DFT results

With LDA, we obtain for Ag9Li [Pmmm] (remark: doubtful: the k-mesh, or the interpolation on it, may be too coarse) a DOS near E_F (about ±0.2 eV) of 0.274 states/eV per atom.
With r2SCAN, we obtain for RuPd₂NiSi₄ [Pm] a DOS near E_F (about ±0.2 eV) of 0.215 states/eV per atom.
Calculations on Y4Al5Zn [Amm2] with HSE06 yield a DOS near E_F (about ±0.2 eV) of 0.610 states/eV per atom.
Calculations on WSiSe [P4/nmm] with HSE06 yield a DOS near E_F (about ±0.2 eV) of 0.325 states/eV per atom.
Calculations on CuSiS₂Se [C2/m] (+3.6% biaxial (001) strain at constant perpendicular cell length) with rev-vdW-DF2 yield a DOS near E_F (about ±0.2 eV) of 0.647 states/eV per atom, a strain energy E_s of 15.24 meV/atom and an average in-plane stress (tensile positive) of 3.050 GPa.
With GAM, we obtain for ordered NiWSi₁.₅Ge₀.₅ [P4mm] (+3% shear deformation between [100] and [001]) a DOS near E_F (about ±0.2 eV) of 0.717 states/eV per atom, a strain energy E_s of 3.936 meV/atom and a shear component of the stress tensor of 3.484 GPa.
Calculations on SmCo₃B₂ [P6/mmm] with MVS (remark: doubtful) yield a DOS near E_F (about ±0.2 eV) of 1.080 states/eV per atom, a spin polarization ratio near the Fermi energy of 66.64 % and a largest single-site spin moment (m_max) of 5.312 Bohr magnetons.
Calculations on PbHgTe₂ [P4/mmm] with vdW-DF-C09 yield a DOS near E_F (about ±0.2 eV) of 0.506 states/eV per atom.
With r2SCAN, we obtain for Ti5Hf [Amm2] (on the lattice of Ti5Ta) a DOS near E_F (about ±0.2 eV) of 0.974 states/eV per atom.
With r2SCAN, we obtain for Cd₂PbSiBi₄ [I4̄2m] a DOS near E_F (about ±0.2 eV) of 0.296 states/eV per atom.
Calculations on Co₂AlSi₂ [P3̄m1] (-3% biaxial (0001) strain at constant perpendicular cell length) with revTPSS yield a DOS near E_F (about ±0.2 eV) of 0.260 states/eV per atom.
Calculations on Ta [Pm3̄n] with SCAN+rVV10 yield a DOS near E_F (about ±0.2 eV) of 1.013 states/eV per atom.
With PBEsol, we obtain for RuCo₂NiAl₄ [P4/mmm] (-1.2% (100) biaxial strain) a DOS near E_F (about ±0.2 eV) of 0.468 states/eV per atom, a largest single-site spin moment (m_max) of 0.000 Bohr magnetons, a strain energy E_s of 3.382 meV/atom and an average in-plane stress (tensile positive) of -3.828 GPa.
With PBEsol, we obtain for Ni3C [P6322] a DOS near E_F (about ±0.2 eV) of 0.646 states/eV per atom, a G_VRH of 84.20 GPa, a VRH Young's modulus of 226.3 GPa, an elastic stiffness coefficient c11 of 341.1 GPa, an elastic stiffness coefficient c12 of 195.1 GPa and an elastic stiffness coefficient c13 of 192.9 GPa.
Calculations on Pt₃Ni₃Ge₄ [Cm] (under 10 GPa pressure) with BLYP yield a DOS near E_F (about ±0.2 eV) of 0.401 states/eV per atom.
With LAK, we obtain for SnCdTeSe [P4/mmm] a DOS near E_F (about ±0.2 eV) of 0.149 states/eV per atom.